Relaxed structures from a DFT study of ZrCl4 adsorbed on bare Cu(110)

They can include metastable forms and reference structures, such as a clean host or a free molecule. Learned potentials proposed many of the starting structures, and made any amorphous part.

A slab (Cl4Cu72Zr), relaxed in r2SCAN+rVV10 with the first 24 atoms held:
77
Lattice="10.07 0 0 0 10.6809 0 0 0 27" pbc="T T F"
Cu 1.259 1.78 5
Cu 3.776 1.78 5
Cu 6.294 1.78 5
Cu 8.811 1.78 5
Cu 1.259 5.34 5
Cu 3.776 5.34 5
Cu 6.294 5.34 5
Cu 8.811 5.34 5
Cu 1.259 8.901 5
Cu 3.776 8.901 5
Cu 6.294 8.901 5
Cu 8.811 8.901 5
Cu 0 0 6.259
Cu 2.518 0 6.259
Cu 5.035 0 6.259
Cu 7.553 0 6.259
Cu 0 3.56 6.259
Cu 2.518 3.56 6.259
Cu 5.035 3.56 6.259
Cu 7.553 3.56 6.259
Cu 0 7.121 6.259
Cu 2.518 7.121 6.259
Cu 5.035 7.121 6.259
Cu 7.553 7.121 6.259
Cu 1.259 1.78 7.509
Cu 3.785 1.78 7.505
Cu 6.294 1.78 7.53
Cu 8.803 1.78 7.505
Cu 1.259 5.326 7.502
Cu 3.777 5.334 7.494
Cu 6.294 5.33 7.487
Cu 8.811 5.334 7.494
Cu 1.259 8.916 7.502
Cu 3.777 8.907 7.494
Cu 6.294 8.912 7.487
Cu 8.811 8.907 7.494
Cu 0.016 7.121 8.732
Cu 2.502 7.121 8.731
Cu 5.031 7.121 8.731
Cu 7.557 7.121 8.731
Cu 2.524 0.004 8.771
Cu 5.038 0.004 8.789
Cu 7.551 0.004 8.789
Cu 10.064 0.004 8.771
Cu 2.524 3.556 8.771
Cu 5.038 3.556 8.788
Cu 7.551 3.556 8.789
Cu 10.064 3.556 8.77
Cu 3.758 5.369 10.014
Cu 6.294 5.363 10.007
Cu 8.83 5.368 10.015
Cu 3.758 8.872 10.015
Cu 6.294 8.879 10.007
Cu 8.83 8.873 10.015
Cu 1.259 1.78 10.071
Cu 3.777 1.78 10.051
Cu 8.811 1.78 10.052
Cu 1.259 5.348 10.054
Cu 1.259 8.893 10.054
Cu 6.294 1.78 10.173
Cu 0.015 3.582 11.201
Cu 2.504 3.582 11.203
Cu 4.999 3.64 11.223
Cu 7.589 3.64 11.226
Cu 0.003 7.12 11.191
Cu 2.515 7.12 11.191
Cu 5.033 7.12 11.172
Cu 7.556 7.12 11.173
Cu 4.999 10.601 11.224
Cu 7.589 10.602 11.225
Cu 0.014 10.66 11.202
Cu 2.504 10.659 11.202
Zr 6.29 1.781 12.929
Cl 4.553 0.066 13.486
Cl 8.028 0.067 13.489
Cl 4.548 3.492 13.484
Cl 8.024 3.497 13.49

A slab (Cl4Cu72Zr), relaxed in r2SCAN+rVV10 with the first 24 atoms held:
77
Lattice="10.07 0 0 0 10.6809 0 0 0 27" pbc="T T F"
Cu 1.259 1.78 5
Cu 3.776 1.78 5
Cu 6.294 1.78 5
Cu 8.811 1.78 5
Cu 1.259 5.34 5
Cu 3.776 5.34 5
Cu 6.294 5.34 5
Cu 8.811 5.34 5
Cu 1.259 8.901 5
Cu 3.776 8.901 5
Cu 6.294 8.901 5
Cu 8.811 8.901 5
Cu 0 0 6.259
Cu 2.518 0 6.259
Cu 5.035 0 6.259
Cu 7.553 0 6.259
Cu 0 3.56 6.259
Cu 2.518 3.56 6.259
Cu 5.035 3.56 6.259
Cu 7.553 3.56 6.259
Cu 0 7.121 6.259
Cu 2.518 7.121 6.259
Cu 5.035 7.121 6.259
Cu 7.553 7.121 6.259
Cu 1.258 1.765 7.502
Cu 3.776 1.774 7.495
Cu 6.293 1.77 7.487
Cu 8.81 1.774 7.494
Cu 3.776 5.347 7.495
Cu 8.81 5.347 7.493
Cu 1.258 5.356 7.502
Cu 6.293 5.351 7.487
Cu 1.258 8.901 7.509
Cu 3.784 8.901 7.505
Cu 6.293 8.901 7.53
Cu 8.802 8.901 7.505
Cu 0.014 3.561 8.731
Cu 2.5 3.561 8.732
Cu 5.028 3.561 8.731
Cu 7.554 3.561 8.731
Cu 2.522 7.125 8.77
Cu 5.035 7.125 8.79
Cu 7.548 7.125 8.788
Cu 10.062 7.125 8.772
Cu 2.521 10.677 8.77
Cu 5.035 10.677 8.789
Cu 7.548 10.677 8.787
Cu 10.062 10.677 8.773
Cu 3.754 1.808 10.015
Cu 6.29 1.803 10.006
Cu 8.826 1.809 10.013
Cu 3.755 5.314 10.017
Cu 6.289 5.319 10.007
Cu 8.826 5.312 10.013
Cu 8.807 8.901 10.05
Cu 1.254 1.787 10.054
Cu 1.255 5.333 10.054
Cu 1.254 8.901 10.071
Cu 3.774 8.902 10.051
Cu 6.291 8.901 10.172
Cu 0.008 0.021 11.207
Cu 2.499 0.021 11.201
Cu 4.995 0.08 11.224
Cu 7.583 0.081 11.22
Cu -0.001 3.561 11.19
Cu 2.51 3.56 11.191
Cu 5.028 3.559 11.173
Cu 7.551 3.561 11.171
Cu 4.994 7.044 11.228
Cu 7.582 7.041 11.222
Cu 0.008 7.099 11.204
Cu 2.498 7.101 11.201
Zr 6.298 8.904 12.93
Cl 4.557 7.196 13.491
Cl 8.036 7.188 13.482
Cl 4.564 10.625 13.485
Cl 8.049 10.613 13.477

A slab (Cl4Cu72Zr), relaxed in rev-vdW-DF2 with the first 24 atoms held:
77
Lattice="10.204 0 0 0 10.8229 0 0 0 27.3591" pbc="T T F"
Cu 1.276 1.804 5.066
Cu 3.826 1.804 5.066
Cu 6.378 1.804 5.066
Cu 8.928 1.804 5.066
Cu 1.276 5.411 5.066
Cu 3.826 5.411 5.066
Cu 6.378 5.411 5.066
Cu 8.928 5.411 5.066
Cu 1.276 9.019 5.066
Cu 3.826 9.019 5.066
Cu 6.378 9.019 5.066
Cu 8.928 9.019 5.066
Cu 0 0 6.342
Cu 2.551 0 6.342
Cu 5.102 0 6.342
Cu 7.653 0 6.342
Cu 0 3.607 6.342
Cu 2.551 3.607 6.342
Cu 5.102 3.607 6.342
Cu 7.653 3.607 6.342
Cu 0 7.216 6.342
Cu 2.551 7.216 6.342
Cu 5.102 7.216 6.342
Cu 7.653 7.216 6.342
Cu 1.276 1.804 7.608
Cu 3.837 1.804 7.605
Cu 6.378 1.804 7.632
Cu 8.919 1.804 7.605
Cu 1.276 5.4 7.601
Cu 3.829 5.407 7.596
Cu 6.378 5.401 7.591
Cu 8.927 5.407 7.596
Cu 1.276 9.031 7.601
Cu 3.829 9.024 7.596
Cu 6.378 9.03 7.591
Cu 8.927 9.024 7.596
Cu 0.014 7.215 8.848
Cu 2.538 7.215 8.848
Cu 5.1 7.215 8.85
Cu 7.655 7.215 8.85
Cu 2.558 0.001 8.878
Cu 5.105 0.004 8.906
Cu 7.651 0.004 8.906
Cu 10.198 0.001 8.878
Cu 2.558 3.606 8.878
Cu 5.105 3.604 8.906
Cu 7.651 3.604 8.906
Cu 10.198 3.606 8.878
Cu 6.378 5.429 10.147
Cu 6.378 9.002 10.148
Cu 1.276 1.804 10.192
Cu 3.825 1.804 10.182
Cu 8.931 1.804 10.182
Cu 1.276 5.425 10.183
Cu 3.81 5.438 10.152
Cu 8.946 5.439 10.151
Cu 1.276 9.005 10.183
Cu 3.81 8.992 10.152
Cu 8.946 8.992 10.152
Cu 6.378 1.804 10.308
Cu 0.021 3.629 11.337
Cu 2.531 3.628 11.337
Cu 0.002 7.215 11.344
Cu 2.55 7.215 11.344
Cu 5.101 7.215 11.326
Cu 7.655 7.215 11.326
Cu 0.021 10.802 11.338
Cu 2.531 10.803 11.338
Cu 5.062 3.678 11.373
Cu 7.694 3.678 11.373
Cu 5.062 10.753 11.373
Cu 7.694 10.752 11.373
Zr 6.38 1.804 13.086
Cl 4.655 0.093 13.668
Cl 8.1 0.089 13.669
Cl 4.659 3.518 13.669
Cl 8.104 3.515 13.668

A slab (Cl4Cu72Zr), relaxed in vdW-DF2 with the first 24 atoms held:
77
Lattice="10.6168 0 0 0 11.2608 0 0 0 28.4661" pbc="T T F"
Cu 1.327 1.877 5.271
Cu 3.981 1.877 5.271
Cu 6.636 1.877 5.271
Cu 9.289 1.877 5.271
Cu 1.327 5.63 5.271
Cu 3.981 5.63 5.271
Cu 6.636 5.63 5.271
Cu 9.289 5.63 5.271
Cu 1.327 9.384 5.271
Cu 3.981 9.384 5.271
Cu 6.636 9.384 5.271
Cu 9.289 9.384 5.271
Cu 0 0 6.599
Cu 2.655 0 6.599
Cu 5.308 0 6.599
Cu 7.963 0 6.599
Cu 0 3.753 6.599
Cu 2.655 3.753 6.599
Cu 5.308 3.753 6.599
Cu 7.963 3.753 6.599
Cu 0 7.508 6.599
Cu 2.655 7.508 6.599
Cu 5.308 7.508 6.599
Cu 7.963 7.508 6.599
Cu 1.327 1.877 7.914
Cu 3.997 1.877 7.912
Cu 9.275 1.877 7.913
Cu 1.327 5.626 7.91
Cu 3.986 5.626 7.907
Cu 6.636 5.616 7.91
Cu 9.285 5.626 7.907
Cu 1.327 9.389 7.911
Cu 3.986 9.388 7.908
Cu 6.636 9.398 7.911
Cu 9.285 9.388 7.908
Cu 6.636 1.877 7.962
Cu 2.662 3.757 9.212
Cu 10.609 3.757 9.212
Cu 0.008 7.507 9.2
Cu 2.647 7.507 9.2
Cu 5.309 7.507 9.205
Cu 7.962 7.507 9.205
Cu 2.662 11.258 9.212
Cu 10.609 11.258 9.212
Cu 5.313 0.006 9.271
Cu 7.959 0.006 9.271
Cu 5.313 3.747 9.271
Cu 7.959 3.747 9.271
Cu 1.327 1.877 10.595
Cu 3.971 1.877 10.591
Cu 9.3 1.877 10.591
Cu 6.636 5.634 10.59
Cu 1.327 5.659 10.603
Cu 3.97 5.653 10.584
Cu 9.301 5.653 10.584
Cu 1.327 9.356 10.603
Cu 3.97 9.362 10.584
Cu 6.636 9.381 10.59
Cu 9.301 9.362 10.584
Cu 6.635 1.877 10.802
Cu 0.037 3.775 11.748
Cu 2.616 3.775 11.748
Cu 0.037 11.24 11.748
Cu 2.616 11.24 11.748
Cu 5.248 3.808 11.827
Cu 8.023 3.808 11.827
Cu 2.658 7.507 11.785
Cu 5.31 7.507 11.77
Cu 7.961 7.507 11.77
Cu 10.613 7.507 11.785
Cu 5.248 11.207 11.827
Cu 8.023 11.207 11.827
Zr 6.635 1.877 13.683
Cl 4.898 0.139 14.269
Cl 8.372 0.139 14.27
Cl 4.897 3.615 14.269
Cl 8.371 3.615 14.27
